- single Cl atom inserted into amorphous TaC, averaged over the simulated samples, no tunneling contribution: PBEsol + harmonic transition-state theory on rescaled r2SCAN geometries and vibrations (remark: not checked against measurements; a site's energy may be too low, if the glass itself settled; a most stable site has a host atom moved to another place, and a lower one may have been missed; an unconverged hop may be higher; mostly host atoms move at a saddle, so the prefactor is poor; leaves out a cell with no converged saddle; for H in metallic glasses such barriers are mostly above the measured ones; a learned potential made the glass; may be off by several orders of magnitude) log10 diff. coeff. (m²/s) at 25 °C -76.8, log10 diff. coeff. (m²/s) at 100 °C -62.8, log10 diff. coeff. (m²/s) at 400 °C -38.1
- TiSi2 (#63), C_i migration, fastest direction: [001]: r2SCAN+rVV10 + harmonic transition-state theory on rescaled r2SCAN geometries and vibrations (remark: not checked against measurements; most of the impurity would be trapped at vacancies, so a measured diffusivity would be lower) common logarithm of the diffusion constant in m² s⁻¹ at 100 °C -28.7, common logarithm of the diffusion constant in m² s⁻¹ at 400 °C -18.4, common logarithm of the diffusion constant in m² s⁻¹ at 800 °C -13.7, activation energy for diffusion from the Arrhenius slope at 400 °C 1.69 eV, log10 of the diffusion pre-exponential factor D0 (m²/s) at 400 °C -5.7
- Ag (#225), Cl_i migration: r2SCAN+rVV10 + harmonic transition-state theory on rescaled r2SCAN geometries and vibrations (remark: not checked against measurements; most of the impurity would be trapped at vacancies, so a measured diffusivity would be lower) common logarithm of the diffusion constant in m² s⁻¹ at 100 °C -10.5, common logarithm of the diffusion constant in m² s⁻¹ at 400 °C -8.7, common logarithm of the diffusion constant in m² s⁻¹ at 800 °C -7.8, activation energy for diffusion from the Arrhenius slope at 400 °C 0.30 eV, log10 of the diffusion pre-exponential factor D0 (m²/s) at 400 °C -6.4
- MoP (#187), O_i migration, along the axis of minimum mobility, little anisotropy: PBEsol + harmonic transition-state theory on rescaled r2SCAN geometries and vibrations (remark: not checked against measurements) common logarithm of the diffusion constant in m² s⁻¹ at 100 °C -36.1, common logarithm of the diffusion constant in m² s⁻¹ at 400 °C -22.5, common logarithm of the diffusion constant in m² s⁻¹ at 800 °C -16.2, activation energy for diffusion from the Arrhenius slope at 400 °C 2.25 eV, log10 of the diffusion pre-exponential factor D0 (m²/s) at 400 °C -5.6
- Ta4N3 (#139), C_i migration, migrating carbon ejects and replaces a lattice nitrogen atom, in the [001] direction, where transport is slowest: RPBE + harmonic transition-state theory on rescaled r2SCAN geometries and vibrations (remark: not checked against measurements; a lower path may have been missed) common logarithm of the diffusion constant in m² s⁻¹ at 100 °C -63.9, common logarithm of the diffusion constant in m² s⁻¹ at 400 °C -37.5, common logarithm of the diffusion constant in m² s⁻¹ at 800 °C -25.2, activation energy for diffusion from the Arrhenius slope at 400 °C 4.39 eV, log10 of the diffusion pre-exponential factor D0 (m²/s) at 400 °C -4.6
- single F atom inserted into amorphous Ta50C25N25, averaged over the simulated samples, no tunneling contribution: RPBE + harmonic transition-state theory on rescaled r2SCAN geometries and vibrations (remark: not checked against measurements; a site's energy may be too low, if the glass itself settled; a most stable site has a host atom moved to another place, and a lower one may have been missed; an unconverged hop may be higher; the glass itself settled at a site, which makes this unsure; for H in metallic glasses such barriers are mostly above the measured ones; a learned potential made the glass; may be off by several orders of magnitude) log10 diff. coeff. (m²/s) at 25 °C -53.3, log10 diff. coeff. (m²/s) at 100 °C -44.0, log10 diff. coeff. (m²/s) at 400 °C -27.5
- Al3Ti (#139), Ar_i migration, kick-out configuration with Ar in place of Al at the energy minimum, transport in the fastest direction, lying within the (001) plane: r2SCAN+rVV10 + harmonic transition-state theory on rescaled r2SCAN geometries and vibrations (remark: not checked against measurements; the lowest interstitial has a host atom off its site, which may take a high barrier to reach; in the undisturbed crystal it would dissolve less, bind to vacancies much more strongly and perhaps move faster; one saddle of the network is mostly a move of host atoms, with an assumed prefactor; most of the impurity would be trapped at vacancies, so a measured diffusivity would be lower; reaching this path from the most stable site may cost more) common logarithm of the diffusion constant in m² s⁻¹ at 100 °C -25.6, common logarithm of the diffusion constant in m² s⁻¹ at 400 °C -17.2, common logarithm of the diffusion constant in m² s⁻¹ at 800 °C -13.3, activation energy for diffusion from the Arrhenius slope at 400 °C 1.39 eV, log10 of the diffusion pre-exponential factor D0 (m²/s) at 400 °C -6.8
- Ti2AlC (P63/mmc), Ar migration by the interstitial mechanism, on the way Ar takes a site of Al and pushes that atom out, in the slowest direction, along [001]: RPBE + harmonic transition-state theory on rescaled r2SCAN geometries and vibrations (remark: not checked against measurements; one hop wasn't confirmed by a DFT saddle, so a barrier may be higher; a lower path may have been missed; most of the impurity would be trapped at vacancies, so a measured diffusivity would be lower) common logarithm of the diffusion constant in m² s⁻¹ at 100 °C -81.0, common logarithm of the diffusion constant in m² s⁻¹ at 400 °C -47.2, common logarithm of the diffusion constant in m² s⁻¹ at 800 °C -31.6, activation energy for diffusion from the Arrhenius slope at 400 °C 5.61 eV, log10 of the diffusion pre-exponential factor D0 (m²/s) at 400 °C -5.2
- Os (#194), N_i migration, in the (001) plane, where transport is slowest: PBEsol + harmonic transition-state theory on rescaled r2SCAN geometries and vibrations (remark: the same calculation in r2SCAN missed its lab check on diffusivities; reaching this path from the most stable site may cost more) common logarithm of the diffusion constant in m² s⁻¹ at 100 °C -27.7, common logarithm of the diffusion constant in m² s⁻¹ at 400 °C -18.1, common logarithm of the diffusion constant in m² s⁻¹ at 800 °C -13.6, activation energy for diffusion from the Arrhenius slope at 400 °C 1.60 eV, log10 of the diffusion pre-exponential factor D0 (m²/s) at 400 °C -6.1
- TaSi2 (#180), S_i migration, in its stable configuration S displaces Si and occupies its site, along [001], where diffusion is fastest: r2SCAN+rVV10 + harmonic transition-state theory on rescaled r2SCAN geometries and vibrations (remark: not checked against measurements; one saddle of the network is mostly a move of host atoms, with an assumed prefactor; most of the impurity would be trapped at vacancies, so a measured diffusivity would be lower; reaching this path from the most stable site may cost more) common logarithm of the diffusion constant in m² s⁻¹ at 100 °C -17.0, common logarithm of the diffusion constant in m² s⁻¹ at 400 °C -12.6, common logarithm of the diffusion constant in m² s⁻¹ at 800 °C -10.6, activation energy for diffusion from the Arrhenius slope at 400 °C 0.72 eV, log10 of the diffusion pre-exponential factor D0 (m²/s) at 400 °C -7.2
- Nb2N (#162), F_i migration, slowest axis ∥ [001]: PBEsol + harmonic transition-state theory on rescaled r2SCAN geometries and vibrations (remark: not checked against measurements; the barrier for three-dimensional diffusion is at rougher settings; one hop wasn't confirmed by a DFT saddle, so a barrier may be higher) common logarithm of the diffusion constant in m² s⁻¹ at 100 °C -24.9, common logarithm of the diffusion constant in m² s⁻¹ at 400 °C -16.8, common logarithm of the diffusion constant in m² s⁻¹ at 800 °C -13.0, activation energy for diffusion from the Arrhenius slope at 400 °C 1.34 eV, log10 of the diffusion pre-exponential factor D0 (m²/s) at 400 °C -6.7
- single B atom inserted into amorphous TiSi, averaged over the simulated samples, no tunneling contribution: RPBE + harmonic transition-state theory on rescaled r2SCAN geometries and vibrations (remark: not checked against measurements; the chain of hops may not join up in DFT; for H in metallic glasses such barriers are mostly above the measured ones; a learned potential made the glass; may be off by several orders of magnitude) log10 diff. coeff. (m²/s) at 25 °C -39.4, log10 diff. coeff. (m²/s) at 100 °C -32.8, log10 diff. coeff. (m²/s) at 400 °C -21.1
- Ta4N5 (#87), C_i migration, kick-out path with C replacing lattice N, fastest axis [001]: r2SCAN + harmonic transition-state theory (remark: not checked against measurements; most of the impurity would be trapped at vacancies, so a measured diffusivity would be lower) common logarithm of the diffusion constant in m² s⁻¹ at 100 °C -46.8, common logarithm of the diffusion constant in m² s⁻¹ at 400 °C -28.4, common logarithm of the diffusion constant in m² s⁻¹ at 800 °C -19.9, activation energy for diffusion from the Arrhenius slope at 400 °C 3.06 eV, log10 of the diffusion pre-exponential factor D0 (m²/s) at 400 °C -5.5
- V2N (#162), F_i migration, along the fastest diffusion direction, in the (001) plane: r2SCAN+rVV10 + harmonic transition-state theory on rescaled r2SCAN geometries and vibrations (remark: not checked against measurements; reaching this path from the most stable site may cost more) common logarithm of the diffusion constant in m² s⁻¹ at 100 °C -16.7, common logarithm of the diffusion constant in m² s⁻¹ at 400 °C -12.2, common logarithm of the diffusion constant in m² s⁻¹ at 800 °C -10.1, activation energy for diffusion from the Arrhenius slope at 400 °C 0.75 eV, log10 of the diffusion pre-exponential factor D0 (m²/s) at 400 °C -6.6
- an extra Br atom in amorphous Ti35Si22N43, mean over cells, no tunneling: RPBE + harmonic transition-state theory on rescaled r2SCAN geometries and vibrations (remark: not checked against measurements; a site's energy may be too low, if the glass itself settled; a saddle's energy may be too low, if the glass itself settled; a most stable site has a host atom moved to another place, and a lower one may have been missed; leaves out a cell with no converged saddle; for H in metallic glasses such barriers are mostly above the measured ones; a learned potential made the glass; may be off by several orders of magnitude) log10 diff. coeff. (m²/s) at 25 °C -87.2, log10 diff. coeff. (m²/s) at 100 °C -71.2, log10 diff. coeff. (m²/s) at 400 °C -42.8
- W (Pm-3n), Br migration by the interstitial mechanism: r2SCAN+rVV10 + harmonic transition-state theory on rescaled r2SCAN geometries and vibrations (remark: not checked against measurements; the small cell strains the saddle, raising its energy; most of the impurity would be trapped at vacancies, so a measured diffusivity would be lower) common logarithm of the diffusion constant in m² s⁻¹ at 100 °C -16.7, common logarithm of the diffusion constant in m² s⁻¹ at 400 °C -12.0, common logarithm of the diffusion constant in m² s⁻¹ at 800 °C -9.8, activation energy for diffusion from the Arrhenius slope at 400 °C 0.78 eV, log10 of the diffusion pre-exponential factor D0 (m²/s) at 400 °C -6.2